* hydroxylated m-HfO₂(-111) surface (OH coverage: 2.3 nm⁻² terminal, 2.3 nm⁻² bridging), band of the Hf-O stretch of O bonded to Hf and Si (mixed with the antisymmetric Hf-O stretch of O bonded to three Hf and Si; one mode per cell) at the reacting site after the step O-H* + Si2Cl6 → O-Si(SiCl3)Cl2* + HCl (SiCl3 = trichlorosilyl), A_cell = 1.3 nm²: rev-vdW-DF2 (remark: not checked against measurements; the product may have lower forms) infrared intensity I_⊥ (per cell, field perpendicular to the surface plane) 18 km/mol
* amorphous In-Ga-Zn-O (In:Ga:Zn = 2:1:3), O atom (bonded to 2 In and 2 Zn; 2.88 Å from the defect) at an O vacancy holding one H (charge -1; as H on metal; the missing O was bonded to 1 In, 1 Ga and 1 Zn; nearest metals Zn at 1.7 Å, Ga at 1.7 Å, In at 2.3 Å, In at 2.8 Å and Zn at 3.2 Å): r2SCAN (remark: such values missed their lab check; a learned potential made the glass; it may ionize in a larger cell; metals trap two of the electrons, and in HSE06 such forms are almost never as stable as charge +1; the sign means little, as η is near 1) ¹⁷O NMR quadrupolar coupling parameter C_Q -2.49 MHz, asymmetry parameter of the nuclear quadrupole interaction 0.93
* Ca/InSe monolayer with one upper-face Se monovacancy (one Ca atom, no substrate), as-landed position, atom supplied from below: r2SCAN+rVV10 Bader charge on the Ca atom 1.49 e, Hirshfeld moment on Ca 0.00 μ_B, total magnetization 0.0 μ_B, closest Ca–Se distance 2.72 Å
* monoclinic Ga₂O₃, Fe–S defect pair (Fe(Ga)–S(O)), charge 0, spin 5/2, on the O site with 3 Ga at a mean 1.91 Å and the Ga site with 6 O at a mean 2.00 Å, about C1 symmetry, nucleus: O with 3 Ga at 1.86 to 2.10 Å and 1 Fe at 2.15 Å, 2.15 Å from the atom with the most spin: r2SCAN on HSE06 geometries (remark: in a test radical the isotropic part was over 25% off the all-electron value) ¹⁷O Fermi contact term -11.8 MHz, anisotropic part b of the ¹⁷O hyperfine interaction (A∥ = a_iso + 2b) -2.67 MHz
* OH-terminated α-cristobalite SiO₂(101) with 4.9 OH nm⁻² as single silanols, reaction O-Ta(NMe2)4* + H2O2 → O-Ta(NMe2)3(OOH)* + HNMe2 (co-reactant's ligand exchange; following O-H* + Ta(NMe2)5 → O-Ta(NMe2)4* + HNMe2; the grafted Ta is bonded to one O of the surface), lateral cell size 1.63 nm²: r2SCAN+rVV10 d_Ta–O (newly formed bond, final state) 2.03 Å
* a-InZnO (In:Zn = 2:1), O atom (bonded to 2 In and 1 Zn; 2.82 Å from the defect) at an O vacancy with one H 3.7 Å away (charge -1; as H on metal; the missing O was bonded to 1 In and 2 Zn; the metals nearest to the vacant site are Zn at 1.7 Å, In at 1.8 Å, Zn at 1.8 Å, Zn at 3.0 Å and In at 3.4 Å): LAK on r2SCAN geometries (remark: such values missed their lab check; a learned potential made the glass; it may ionize in a larger cell; metals trap two of the electrons, and in HSE06 such forms are almost never as stable as charge +1) ¹⁷O NMR quadrupolar coupling parameter C_Q 4.98 MHz
* a-HfO₂ on a-Al₂O₃, O atom (bonded to 2 Al at 1.75 to 1.76 Å and 1 Hf at 2.11 Å; 2.4 Å from the defect's centre; 0.9 Å into the amorphous Al2O3 from the interface) at interstitial H (charge -1; 0.2 Å into the amorphous HfO2 from the interface) in a stack: r2SCAN ΔSCF on HSE06 geometries (remark: atoms' shifts narrowly missed their lab check; one small model of the interface; includes a wider rearrangement of the stack) defect-induced shift in the O 1s binding energy of the same atom -0.54 eV
* anatase TiO₂(101) fluorinated to 5.2 terminal and 5.2 bridging F per nm², Mo atom (in Cl2MoO2; bonded to 2 O and 2 Cl, and to 2 F of the surface) of reacted MoO2Cl2 (turned into Cl2FMoO2 (with F from the slab, on F and Ti)), at a coverage of 0.86/nm²: r2SCAN on r2SCAN+rVV10 geometries (remark: other products may be lower) net Bader charge of the molybdenum atom in the ground state 2.64 e
* a-InGaO (In:Ga = 1:2), O atom (bonded to 1 In and 2 Ga at 1.89 to 2.09 Å), melt-quench model no. 5, without defects: LAK on r2SCAN geometries (remark: such values missed their lab check; a learned potential made the glass) ¹⁷O NMR quadrupolar coupling parameter C_Q 4.26 MHz
* non-crystalline HfO₂ on top of a single WSe₂ monolayer, O atom (bonded to 1 H at 0.96 Å and 2 Hf at 2.07 to 2.19 Å; 2.6 Å from the defect's centre; 1.6 Å into the amorphous HfO2 from the interface) at interstitial H (charge -1; 1.2 Å into the amorphous HfO2 from the interface) in a stack: HSE06 ΔSCF on HSE06+D3(BJ) geometries (remark: atoms' shifts narrowly missed their lab check; one small model of the interface) defect-induced shift in the O 1s binding energy of the same atom -0.56 eV
* amorphous Hf₂Si₂O₅N₂ network, reaction Hf-O + NH3 → Hf-NH2 + H-O of one molecule with one Hf-O bond, at one 2.33 Å bond taken as typical, where the attacked hafnium bonds to 5 O and 2 N and the departing oxygen to 1 Si and 2 Hf, making angles of 87° and 108° with the bond: r2SCAN+rVV10 (remark: a learned potential made the glass; other bonds change too) zero-point contribution to the precursor-state energy (referenced to the gas-phase molecule and pristine glass) 0.19 eV
* Si(100)-(2×1), with one F on each dimer atom, etch step CF3(g) → CF3 (on the site's neighbour Si), with none of the surface's bonds parted (the first reaction of CF3• near the Si-Si back bond of (*Si)2(*SiF)SiF), 1.18 nm² cell: r2SCAN+rVV10 (remark: so low a frequency is only rough) TS imaginary frequency (lower bound) 124 cm-1
* Er-doped antipolar orthorhombic Pbca ZrO₂ with 6.25% Er on the cation sites and 1.56% charge-compensating O vacancies on the O sites, on a (001) polar-phase template at 0% epitaxial strain, in its own energetically favored orientation, one Zr₃₀Er₂O₆₃ quasirandom configuration: r2SCAN+rVV10 cell volume per cation 33.87 Å³, mean in-plane stress (tensile positive) -1.0 GPa
* clean Cu(110), reaction SiH4 → SiH3* + H* (dissociative adsorption), lateral cell area of 1.08 nm²: r2SCAN+rVV10 TS bond length of the Si–H bond that is cleaved 1.92 Å, lower bound on the TS imaginary frequency 462 cm-1
* substitutional Ir on one Al site 4.7 Å below the Al-terminated θ-CuAl₂(001) surface: rev-vdW-DF2 height of Ir relative to the top atomic plane of the clean surface -4.79 Å, off-site displacement of Ir 0.36 Å, d_min(Ir–Al) 2.46 Å, d_min(Ir–Cu) 2.72 Å, Ir Bader charge -2.09 e, largest atomic displacement in the host lattice 0.29 Å
* 4H-SiC (11-20), clean, N atom (in C4H12NSi; bonded to 2 C and Si, and to Si of the surface) of reacted SiMe3(NMe2) (split into C4H12NSi (on C and Si) and CH3 (on Si)), at a coverage of 0.93/nm²: r2SCAN ΔSCF on r2SCAN+rVV10 geometries (remark: its lab check passed, but had no case like this; other products may be lower) binding energy E_b of the nitrogen 1s level with respect to the vacuum level of the surface without adsorbates (calibrated to one measured line) 405.60 eV
* CH₂ adsorbate on the Mo(110) slab with a pre-existing adlayer of 2.3 Cp rings/nm², lateral cell area: 1.75 nm²: rev-vdW-DF2 net Bader charge of the adsorbate -0.83 e, Δφ on adsorption 0.06 eV, top harmonic vibrational frequency of the adsorbed species 2905 cm-1
* interstitial N at the metastable form of the coincidence interface of C54 TiSi2(001) with N-terminated wurtzite AlN(000-1), one solute atom per 0.79 nm², matched at 4:9 surface cells, rotated by 0.1°, AlN strained by 2.5% and 1.9%, with a the shortest axis and c the longest: r2SCAN (remark: not checked against measurements; an idealized interface, with no sites tried inside the AlN; the clean interface may be only metastable; the fracture surfaces are metastable; the conductor would break within itself first) ΔE_FS of an interstitial solute, bulk TiSi₂ site to TiSi₂ fracture surface (negative if bound) -2.59 eV
* amorphous In-Ga-Zn-O (In:Ga:Zn = 2:1:1), O atom (bonded to 2 In, 1 Ga and 1 Zn; 3.33 Å from the defect) at an O vacancy with one H 2.2 Å away (charge -1; as H on metal; the missing O was bonded to 1 In and 2 Ga; the metals nearest to the vacant site are Ga at 1.0 Å, Ga at 1.8 Å, In at 2.7 Å, In at 3.0 Å and Zn at 3.4 Å): r2SCAN (remark: such values missed their lab check; a learned potential made the glass; metals trap two of the electrons, and in HSE06 such forms are almost never as stable as charge +1) ¹⁷O NMR quadrupolar coupling parameter C_Q -1.85 MHz, asymmetry parameter of the nuclear quadrupole interaction 0.18
* HfZrO₄ (Pc), W–vacancy defect pair (W(Hf)–Vac(O)), polar orthorhombic phase, Hf and Zr in alternate (001) planes, charge -1, spin 1/2, on the O site with 1 Hf and 2 Zr at a mean 2.11 Å, about C1 symmetry, nucleus: Zr with 6 O at 2.15 to 2.40 Å and 1 W at 2.81 Å, 2.81 Å from the atom with the most spin: HSE06 (remark: hardly checked against measurements for such a metal; this charge is never the stable one; the ground state is unsure; the isotropic part is numerically unsure by about 3 MHz; the isotropic part lacks core polarization) a_iso(⁹¹Zr) 20.0 MHz
* clean InAs(001) with the β2(2×4) reconstruction, reaction AsH2C(CH3)3(g) → AsHC(CH3)3* + H* (dissociative adsorption; AsHC(CH3)3 goes to the In atom and H to the As atom) at a threefold atom at the trench's edge and the dimer atom that it bears (bare In and bare As), lateral cell area of 2.96 nm²: r2SCAN+rVV10 change in activation energy on including ZPE, with the adsorbed state as the initial state -0.10 eV, ZPE contribution to the saddle-point energy relative to the separated reactants -0.09 eV, zero-point correction to E_ads before reaction 0.01 eV, difference in zero-point energy between the product and the separated reactants (product minus reactants) 0.00 eV
* amorphous In-Ga oxide (In:Ga = 1:5), O atom (bonded to 3 Ga; 2.57 Å from the defect) at interstitial H (charge -1; as H on metal; nearest metals Ga at 1.6 Å, In at 2.1 Å, Ga at 3.0 Å, Ga at 3.0 Å and Ga at 3.3 Å): r2SCAN (remark: not checked against measurements; a learned potential made the glass; usually not the lowest form at this charge; without the cell's charged background, about 0.2 eV higher per unit of positive charge; with the core hole its sign may differ) initial-state contribution to the O 1s binding energy shift from the average over O atoms in the defect-free film 0.11 eV, initial-state contribution to the O 1s binding energy shift, referenced to the same atom with no defect present -0.49 eV
* gaseous TiCpBr, name: bromo(cyclopentadienyl)titanium: binary-encounter-Bethe (BEB) theory on G0W0 levels//ωB97X-D3(BJ) (remark: not checked against measurements) total EI cross section (8 eV) 0.0886 Å², total EI cross section (10 eV) 0.485 Å², total EI cross section (12 eV) 2.11 Å², total EI cross section (15 eV) 4.82 Å², total EI cross section (20 eV) 9.24 Å², total EI cross section (30 eV) 15.2 Å²
* Si–Si oxidation reaction between the HO₂⁻ anion and the Si(SiH₃)F₂–SiH₃ molecular cluster model of silicon in water, stepwise oxidative pathway, 1 M etchant, 4 added explicit waters: r2SCAN-D4/SMD//B3LYP-D4 (remark: this method missed its lab check) free energy of the pre-reaction complex with respect to the isolated reactants at 25 °C 18.4 kJ mol⁻¹, G_rel of the intermediate (adduct, 25 °C, separated reactants as reference) -46.4 kJ mol⁻¹, G(TS2) − G(separated reactants) for Si–O bond making, Si–Si and O–O bond breaking and H transfer at 25 °C -48.3 kJ mol⁻¹, product-complex free energy at 25 °C, referenced to the free reactants -579.6 kJ mol⁻¹
* [VOF(OH)₂(H₂O)]- (solvent: water), distorted trigonal bipyramidal, doublet: ωB97M-V/SMD//B3LYP-D4 with no outer waters IAO net charge q(V) 1.45 e, IAO charge on the F ligand -0.68 e, q_IAO(O_oxo) -0.74 e, IAO charge per coordinated OH group (avg.) -0.59 e, IAO fragment charge of coordinated H2O 0.15 e, net atomic charge of the most positive H from IAO population analysis 0.432 e
* ZrN (Fm-3m), tensile axis ∥ [111], all other σ_ij = 0: r2SCAN (remark: past the first instability in r2SCAN) volume change at 35% tensile strain 23.9 %, volume change at 37.5% tensile strain 26.4 %, volume change at 40% tensile strain 28.8 %, volume change at 42.5% tensile strain 30.8 %, volume change at 45% tensile strain 33.0 %, volume change at 47.5% tensile strain 34.7 %
* HfC (Fm-3m), Ni diffusion by exchange with a vacancy, replacing carbon, with a carbon-site vacancy as its partner: PBEsol on r2SCAN geometries (remark: not checked against measurements; activation energies built on it missed their lab check) 3D migration barrier 3.01 eV, E_saddle,max (solute hops) − E_min (solute–vacancy pair) 1.26 eV
* V_O near the SiO₂/Si(001) interface, 3.1 Å deep in the a-SiO₂ layer measured from interface 2, bonded to 2 Si: HSE06 (remark: one site in one model; one charge is only metastable; its rebonding leaves an atom further out short of a bond; the defect moves or rebonds away from this site; not converged with the cell's size; this method missed its lab check; includes rebonding) mass-weighted distortion ΔQ (+2/0) 15.6 amu^½ Å
* initially clean (010) facet of α-phase MoO₃ with HF adsorbed to a surface density of 5.4 × 10¹⁴ molecules/cm², A = 1.29 nm² per surface cell: r2SCAN+rVV10 (remark: a rebuilt layer, which a real surface needn't reach; the slab may be too thin) average Bader charge on surface Mo atoms with 1 added F, after surface modification 2.83 e, d_bb(Mo–O), mean over intact back bonds, before modification, surface Mo bonded to 1 added F 1.956 Å, final mean length of surviving Mo–O back bonds at surface Mo coordinated by 1 added F 1.944 Å
* gas-phase dissociative ionization e⁻ + SbH(iPr)2 → Sb(iPr)2⁺ + H + 2 e⁻: CCSD(T)//ωB97X-D3(BJ) (remark: not checked against measurements) thermodynamic threshold energy at 0 K 9.96 eV
* amorphous In-Ga-Zn-O (In:Ga:Zn = 1:4:1), Ga atom (bonded to 4 O; 3.58 Å from the defect) (the lower in coupling of 2 such) at an O vacancy (charge +2; the missing O was bonded to 2 Ga and 2 Zn; nearest metals Ga at 2.0 Å, Zn at 2.4 Å, Ga at 2.8 Å, Zn at 2.9 Å and Zn at 3.3 Å): HSE06 on r2SCAN geometries (remark: such values missed their lab check; a learned potential made the glass) ⁷¹Ga QCC (C_Q) 17.6 MHz
* outward S diffusion at TiSi(210) (Si/Ti termination), axes b < c < a, 1.0 S atoms/nm², from its most stable site up to 2.15 Å deep to that on the surface: r2SCAN+rVV10 on rescaled rev-vdW-DF2 geometries (remark: not checked against measurements; metastable, as a structure with a displaced host atom lies over 1 eV lower; the saddle leads to a state with a displaced host atom) ZPE-uncorrected overall barrier 0.24 eV